Sr-doped monoclinic ZrO2 (P21/c) with 3.12% of cation sites doped, charge-compensating O vacancies on 1.56% of O sites and uncompensated O vacancies on a further 3.12%, stress-free, one quasi-random Zr31SrO61 cell by HSE06 on r2SCAN+rVV10 geometries (remark: not checked against measurements) → highest filled level relative to the polar Pca21 phase's (aligned at the anions) 0.63 eV, lowest empty level relative to the polar Pca21 phase's (aligned at the anions) -0.08 eV